Computed values

Within r2SCAN, Co solute at the Σ5(210)[001] STGB in fcc Ir (solute swapped for an Ir atom 2.8 Å from the plane of the boundary, one per 0.83 nm² of boundary area) (remark: this method missed its lab check) is found to have an E_seg vs. substitutional solute in bulk Ir (E_seg < 0: segregation favored) of -0.06 eV.